Compound & System & Functional & Remark & Si 2p3/2 binding energy (referenced to the vacuum level of the adsorbate-free surface, calibrated to one measured line) [eV] & Si 2p3/2 core-level shift with respect to the substrate line [eV] & Si 2p3/2 initial-state shift vs. the substrate line [eV] & Final-state component of the Si 2p3/2 CLS (referenced to the substrate line) [eV] \\
\hline
amorphous SiO2 with 4.1 OH per nm² & Si atom (in C4H10OSi; bonded to O and C, and to 2 O of the surface) of the adsorbed product of the step O-H* + O-Si(nPr)(OMe)2* → (O)2Si(nPr)(OMe)* + MeOH (earlier: Si(nPr)(OMe)3 binds at O-H and loses OMe as MeOH), coverage 0.69 per nm² & r²SCAN ΔSCF on r²SCAN+rVV10 geometries & its lab check passed, but had no case like this; one small patch, and a learned potential made the glass; the surface is metastable, as it has a lower form; the product may have lower forms & 108.14 & -0.72 & -0.68 & -0.04 \\